Computed values

Q: What does r²SCAN on HSE06 geometries give for the Si_{Hf}-W_{Hf} associate in monoclinic hafnium(IV) oxide (charge 0, spin 1, about C1 symmetry, nucleus: Hf with 7 O at 2.07 to 2.30 Å, 3.33 Å from the atom with the most spin) (remark: hardly checked against measurements for such a metal; the isotropic part lacks core polarization)?
A: The A_iso(¹⁷⁷Hf) is 13.4 MHz and the dipolar ¹⁷⁷Hf hyperfine coupling constant T (A∥ = a_iso + 2T) is 0.42 MHz.

Q: What does PBEsol on HSE06 geometries give for Al on Hf's site next to Ga on Hf's site in HfZrO4 (Pc) (polar orthorhombic phase, Hf and Zr in alternate (001) planes, charge -1, spin 1/2, about C1 symmetry, nucleus: Hf with 7 O at 2.05 to 2.30 Å, 3.59 Å from the atom with the most spin) (remark: this charge is never the stable one; the isotropic part lacks core polarization)?
A: The A_iso(¹⁷⁷Hf) is -9.05 MHz and the dipolar ¹⁷⁷Hf hyperfine coupling constant T (A∥ = a_iso + 2T) is 0.53 MHz.